Calculated properties

[LAK ΔSCF on r²SCAN geometries] non-crystalline InGaZnO4 formed by cooling at 270 kelvin per picosecond, O atom (neighbours Ga at 1.86 Å (which has 5 O), In at 2.16 Å (6 O), In at 2.22 Å (5 O); 2.62 Å from the defect) at interstitial H (charge -1; as H on metal; nearest metals Zn at 1.6 Å, In at 2.1 Å, Ga at 2.3 Å, Ga at 2.9 Å and Ga at 3.0 Å) (remark: not checked against measurements; a learned potential made the glass; usually not the lowest form at this charge; without the cell's charged background, about 0.2 eV higher per unit of positive charge): core-level O 1s binding-energy shift (relative to its element's mean in the defect-free film) = -0.17 eV